formula & symmetry & case & method & remark & result \\
\hline
Mg$_{3}$In & P6$_{3}$/mmc & point defect $\mathrm{Pb_{In}}$, 1 in every 12 substituted & OFR2 & - & density of states within about 0.4 eV of the Fermi level 0.431 states/eV per atom \\
Gd6FeBi2 & P-62m & Sb substituting for Bi, 1 in 6 & DFT-PBEsol & doubtful & density of states within about 0.4 eV of the Fermi level 2.173 states/eV per atom; spin polarisation near the Fermi level -49.49 %; net spin moment of the cell 131.7 μB; largest spin moment on one atom 7.311 μB \\
Ba$_{2}$Nb$_{5}$O$_{9}$ & P4/mmm & point defect $\mathrm{Hf_{Nb}}$ (4-fold site), 20% Hf doping & DFT-PBEsol & - & density of states within about 0.4 eV of the Fermi level 0.279 states/eV per atom \\
tetratantalum hafnium pentacarbide & I4/m & - & DFT-HSE06 & - & density of states within about 0.4 eV of the Fermi level 0.243 states/eV per atom \\